DFT results

intermetallic HoNiSn in Pnma, Mössbauer signal from 119Sn nuclei
functional: r2SCAN
isomer shift at Sn nuclei (CaSnO₃ or SnO₂ standard): 1.64 mm/s
Sn Mössbauer ΔEQ: -0.85 mm/s
tin electric field gradient (Vzz): 10.3 ×10²¹ V/m²
EFG asymmetry (Sn): 0.08